Compound	System	Functional	Remark	Result
low-density amorphous InGaZnO4 (4.75 g/cm³)	O atom (of a hydroxyl; neighbours Zn at 2.09 Å (which has 4 O), Zn at 2.11 Å (4 O), In at 2.26 Å (6 O); H at 0.975 Å; 0.98 Å from the defect) at interstitial H (charge +1; as a hydroxyl; nearest metals Zn at 2.4 Å, In at 2.5 Å, Zn at 2.6 Å, Ga at 3.3 Å and Ga at 3.7 Å)	r²SCAN	such values missed their lab check; a learned potential made the glass	¹⁷O quadrupole coupling constant (C_Q) -5.22 MHz; EFG asymmetry parameter η 0.45
binding of HF to [WO2F4]²⁻ in water to give [WOF5(OH)]²⁻	-	r2SCAN-D4/SMD//B3LYP-D4 with no outer waters	not checked against measurements, and ωB97M-V/SMD's mean absolute error on binding constants is 8.1 log units	log Keq at 25 °C -4.7
nitrogen–argon neutral-atom pair in isolation	lowest state found, V(r)/(Z_1Z_2e²/4πε_0r)	scalar-relativistic r2SCAN	not checked against measurements	screening function of the repulsive pair potential at 0.8 Å 0.0331; screening function of the repulsive pair potential at 0.9 Å 0.0217; screening function of the repulsive pair potential at 1 Å 0.0143; screening function of the repulsive pair potential at 1.1 Å 0.00961; screening function of the repulsive pair potential at 1.2 Å 0.00673; screening function of the repulsive pair potential at 1.3 Å 0.00497
free-standing Hf0.5Zr0.5O2 slab (parent phase: polar orthorhombic Pca21, orientation: (001), cation layers: 4)	c-axis polarization, alternating hafnium and zirconium planes, uptake of 1 OH⁻ per 26 Å² on the positive face and as many H⁺ on the negative face	HSE06 on r2SCAN+rVV10 geometries	not checked against measurements	surface energy γ (mean of both faces, relative to the crystal and free H2O at 0 K) 1.19 J m-2; energy above the monoclinic bulk (space group P21/c), with H2O referenced to the free molecule at 0 K 558.6 meV per cation; relative energy of the parent bulk polymorph, referenced to bulk monoclinic P21/c 67.1 meV per cation
wurtzite aluminum nitride	silicon replacing nitrogen, charge +1, spin 1, about Cs symmetry, nucleus: Al with 4 N at 1.86 to 2.27 Å and 1 Si at 2.41 Å, 2.41 Å from the atom with the most spin	HSE06	-	quadrupole coupling constant CQ(²⁷Al) 15.2 MHz; EFG asymmetry parameter η 0.08; atomic spin population (Voronoi partitioning) 0.111 electrons; net s-electron spin within the atom's projector augmented-wave sphere -0.001 electrons; net p-electron spin within the atom's projector augmented-wave sphere 0.026 electrons; atomic d spin population ρd (PAW sphere) 0.021 electrons
the gas-phase reaction [GaH2F]2 → 2 GaH2F	-	a collision-limit estimate on CCSD(T)//PBE0-D3(BJ)	not checked against measurements	log10 of the upper limit to the high-pressure-limit rate constant (s⁻¹) at 200 °C 0.3; log10 of the upper limit to the high-pressure-limit rate constant (s⁻¹) at 300 °C 3.4; log10 of the upper limit to the high-pressure-limit rate constant (s⁻¹) at 400 °C 5.6
amorphous In-Ga-Zn-O (In:Ga:Zn = 2:1:2)	O atom (bonded to 2 In and 1 Ga at 1.86 to 2.08 Å), undefected host, quenched structure no. 2	HSE06 on r2SCAN geometries	such values missed their lab check; a learned potential made the glass	¹⁷O quadrupole coupling constant (C_Q) 6.26 MHz
amorphous oxide of In and Ga in the atomic ratio 3:1	Ga atom (bonded to 4 O at 1.78 to 1.90 Å), undefected host, quenched structure no. 4	HSE06 on r2SCAN geometries	such values missed their lab check; a learned potential made the glass	⁷¹Ga quadrupolar coupling constant C_Q -19.2 MHz
one Mn atom on free-standing graphene with a four-atom hole (one C and its three neighbours)	-	RPBE on r2SCAN+rVV10 geometries	the same calculation in r2SCAN+rVV10 missed its lab check	E_sheet + E_free atom − E_sheet+atom at the most stable site 2.43 eV; ΔE_min (ref. adatom on pristine sheet) -2.66 eV
AlMe2Cl adsorbed on hydroxylated α-Al2O3(0001), with 5.1 terminal OH and 5.1 bridging OH per nm²	not dissociated, surface concentration 0.73E14 cm-2	r2SCAN+rVV10	-	energy cost of deforming the surface to its adsorbed geometry 0.54 eV; ΔE_def of the adsorbate 0.44 eV; interaction energy of the deformed adsorbate and surface -2.87 eV; E_ads,nl (nonlocal dispersion part of the adsorption energy) -0.34 eV
WF6 adsorbed on amorphous Si3N4 with 4.3 NH2 and 4.3 NH per nm²	not dissociated, surface concentration 0.86E14 cm-2	rev-vdW-DF2//r2SCAN+rVV10	not checked against measurements; partly dissociated, with a bond stretched by over 18%; one small patch, and a learned potential made the glass; the surface is metastable, as it has a lower form	E_ads (negative for stable adsorption) -1.05 eV
amorphous SiO2 surface with an OH density of 4.1 nm⁻²	reaction [C6H4N3]* + Ru(EtCp)2 → EtCp* + [C6H4N3]Ru(EtCp) (Ru(EtCp)2 = bis(ethylcyclopentadienyl)ruthenium) at a full inhibitor layer of benzotriazole (bound by benzotriazole + OH* → C6H4N3* + H2O; 2.1 per nm²), less one molecule per cell,, at a gas pressure of 10 Pa, in a 1.45 nm² simulation cell	transition-state theory on optB88-vdW//r2SCAN+rVV10	not checked against measurements; from a constrained structure, not a true saddle; one patch of a glass that a learned potential made; the reference layer relaxed to a lower form; the slab has a lower form; with estimated vibrations	log10 of the rate constant from the adsorbed state in s⁻¹ at 250 °C -8.7